C on N's site next to Mg on Si's site in beta-Si3N4 in P63/m (charge 0, spin 1/2, on the N site with 3 Si at a mean 1.73 Å, about C1 symmetry, nucleus: Si with 3 N at 1.71 to 1.73 Å and 1 C at 1.91 Å, 1.91 Å from the atom with the most spin, the lower in isotropic coupling's size of 2 such) was studied in HSE (remark: the isotropic part lacks core polarization), where its eigenvalue of A(²⁹Si) closest to zero equals 12.0 MHz, its ²⁹Si A-tensor principal component of second-largest magnitude equals 17.2 MHz and its largest-magnitude principal component of A(²⁹Si) equals 19.3 MHz. Within HSE, the Ga-Zr pair (Ga_Si–Zr_Si) in alpha-quartz SiO2 (charge 0, spin 1/2, about C1 symmetry, nucleus: Si with 4 O at 1.61 to 1.63 Å, 3.21 Å from the atom with the most spin) (remark: HSE06, which gave the structure, may spread the hole too far; the isotropic part lacks core polarization) is found to have an eigenvalue of A(²⁹Si) closest to zero of -0.37 MHz, a ²⁹Si A-tensor principal component of second-largest magnitude of 0.85 MHz and a largest-magnitude principal component of A(²⁹Si) of 0.88 MHz. Within HSE, the N-Si pair (N_C–Si_C) in 4H-SiC in P63mc, hexagonal (4H polytype, charge 0, spin 1/2, on the hexagonal site of C and the quasi-cubic site of C, about Cs symmetry, nucleus: Si with 3 C at 1.87 to 1.90 Å and 1 N at 1.88 Å, 2.78 Å from the atom with the most spin) (remark: this charge is never the stable one; the isotropic part lacks core polarization) is found to have an eigenvalue of A(²⁹Si) closest to zero of -0.01 MHz, a ²⁹Si A-tensor principal component of second-largest magnitude of -1.62 MHz and a largest-magnitude principal component of A(²⁹Si) of -21.6 MHz. Ga on Si's site next to interstitial Mn in diamond cubic Si in Fd-3m (charge +1, spin 5/2, about C3v symmetry, nucleus: Si with 4 Si at 2.35 to 2.36 Å, 4.62 Å from the atom with the most spin, mean of 3 alike) was studied in HSE (remark: the isotropic part lacks core polarization), where its eigenvalue of A(²⁹Si) closest to zero equals -1.23 MHz, its ²⁹Si A-tensor principal component of second-largest magnitude equals -1.30 MHz and its largest-magnitude principal component of A(²⁹Si) equals -2.05 MHz. Within HSE, Hg at the Si position in zinc-blende SiGe (an ordered alloy, charge 0, spin 1, about C3v symmetry, nucleus: Si with 4 Ge at 2.40 Å, 5.97 Å from the atom with the most spin, mean of 6 alike) (remark: the ground state is unsure; the isotropic part lacks core polarization) is found to have an eigenvalue of A(²⁹Si) closest to zero of -1.68 MHz, a ²⁹Si A-tensor principal component of second-largest magnitude of -1.84 MHz and a largest-magnitude principal component of A(²⁹Si) of -5.49 MHz.